Calculated properties

Crystal	Space group	System	Method	Result	experiment
Fe₅Ge₇	I4mm	-	MACE-MPA-0 (machine-learned potential)	C44 50.07 GPa; VRH Poisson's ratio 0.264; polycrystalline longitudinal sound velocity 4.707 km/s; shear sound speed (polycrystalline) 2.667 km/s; θ_D^el 362.0 K	-
NiRh₄Ti₃	P4/mmm	-	PET-OMat-S (machine-learned potential)	C44 69.77 GPa; VRH Poisson's ratio 0.363; polycrystalline longitudinal sound velocity 5.444 km/s; shear sound speed (polycrystalline) 2.527 km/s; θ_D^el 348.9 K	-
I₃Si	R3̄	-	PET-OMat-S+D3(BJ) (machine-learned potential)	C44 2.53 GPa; VRH Poisson's ratio 0.230	-
Cd₂CsPRbSb	P3̄m1	-	DFT-PBEsol	C44 11.38 GPa; VRH Poisson's ratio 0.253; polycrystalline longitudinal sound velocity 3.120 km/s; shear sound speed (polycrystalline) 1.795 km/s; θ_D^el 182.4 K	-
BeNa₂P₂Pb	P3m1	-	SevenNet-l3i5 (machine-learned potential)	C44 9.92 GPa; VRH Poisson's ratio 0.291	-
Al₅As₄Bi₃Ga₂	R3m	-	PET-OMAD-S (machine-learned potential)	C44 22.90 GPa; VRH Poisson's ratio 0.295; polycrystalline longitudinal sound velocity 3.966 km/s; shear sound speed (polycrystalline) 2.140 km/s; θ_D^el 238.8 K	-
SbCr2AlO6	R3	-	DFT-HSE06	C44 100.5 GPa; largest local spin magnetic moment μ_spin 2.623 μB; VRH Poisson's ratio 0.310; polycrystalline longitudinal sound velocity 7.604 km/s; shear sound speed (polycrystalline) 3.990 km/s; θ_D^el 607.4 K	-
Ga₂Rh	Fm3̄m	cell parameters taken from RhSn₂	DFT (LDA)	C44 21.91 GPa; VRH Poisson's ratio 0.170; polycrystalline longitudinal sound velocity 2.769 km/s; shear sound speed (polycrystalline) 1.745 km/s; θ_D^el 207.5 K	-
AlCu₄La₅	P4/mmm	-	PET-OMat-S (machine-learned potential)	C44 22.27 GPa; VRH Poisson's ratio 0.324; polycrystalline longitudinal sound velocity 3.480 km/s; shear sound speed (polycrystalline) 1.774 km/s; θ_D^el 202.4 K	-
Mo₆Ti₇	R3̄m	-	SevenNet-l3i5 (machine-learned potential)	C44 20.17 GPa; VRH Poisson's ratio 0.420; polycrystalline longitudinal sound velocity 5.505 km/s; shear sound speed (polycrystalline) 2.047 km/s; θ_D^el 269.1 K	-
AgCo₉Sn₂	P3̄m1	-	MACE-MPA-0 (machine-learned potential)	C44 28.96 GPa; VRH Poisson's ratio 0.418; polycrystalline longitudinal sound velocity 4.765 km/s; shear sound speed (polycrystalline) 1.785 km/s; θ_D^el 257.0 K	-
CaNO₂V	I4/mcm	-	PET-OMat-S (machine-learned potential)	C44 109.6 GPa; VRH Poisson's ratio 0.246; polycrystalline longitudinal sound velocity 8.857 km/s; shear sound speed (polycrystalline) 5.142 km/s; θ_D^el 762.5 K	-
Cu₂GeMnSe₄	I4̄2m	-	DFT-r2SCAN	C44 33.11 GPa; largest local spin magnetic moment μ_spin 4.406 μB; VRH Poisson's ratio 0.334; polycrystalline longitudinal sound velocity 4.286 km/s; shear sound speed (polycrystalline) 2.142 km/s; θ_D^el 254.1 K	-
L12 FeNi₃	-	-	DFT-PBEsol	C44 145.4 GPa; largest local spin magnetic moment μ_spin 2.828 μB; VRH Poisson's ratio 0.293; polycrystalline longitudinal sound velocity 6.348 km/s; shear sound speed (polycrystalline) 3.434 km/s; θ_D^el 519.5 K	C44 = 124 GPa (298 K), ordered moment = 3.1 μB (single crystal, for Fe, 300 K, atomically ordered, neutron scattering); FeNi3 (phase not stated): Debye temperature = 400 K (calorimetric, approximate value, specific heat)
Ir₂PtSi₂	P3̄m1	-	PET-OMat-S (machine-learned potential)	C44 40.51 GPa; VRH Poisson's ratio 0.402; polycrystalline longitudinal sound velocity 4.327 km/s; shear sound speed (polycrystalline) 1.752 km/s; θ_D^el 240.0 K	-
As₃In₇NP₃	R3m	-	MACE-MPA-0 (machine-learned potential)	C44 20.76 GPa; VRH Poisson's ratio 0.335; estimated Vickers hardness (empirical correlation) 3.579 GPa; polycrystalline longitudinal sound velocity 4.315 km/s; shear sound speed (polycrystalline) 2.148 km/s; θ_D^el 241.6 K	-